TiN [Fm-3m, No. 225], [110] compression with full transverse and shear relaxation | r2SCAN meta-GGA (remark: past the first instability in r2SCAN) | shortest Ti-N distance (among the unstrained crystal's neighbours, at the highest stress) 2.07 Å | longest Ti-N distance (among the unstrained crystal's neighbours, at the highest stress) 2.15 Å
gaseous Ti(NMe2)3(acac), acac: acetylacetonato | PBE0-D3(BJ) | shortest Ti-N distance (centre to ligand) 1.881 Å | longest Ti-N distance (centre to ligand) 1.921 Å | shortest Ti-O distance (centre to ligand) 2.045 Å | longest Ti-O distance (centre to ligand) 2.104 Å | intrinsic atomic orbital charge on the central Ti 1.37 e | Bader charge on the central Ti 2.18 e
gaseous Ti(NMe2)4⁺, doublet, cation of: tetrakis(dimethylamido)titanium (TDMAT) | ωB97X-D3(BJ) | shortest Ti-N distance (center to ligand) 1.850 Å | longest Ti-N distance (center to ligand) 2.133 Å | smallest N-Ti-N angle 104 degrees | largest N-Ti-N angle 113 degrees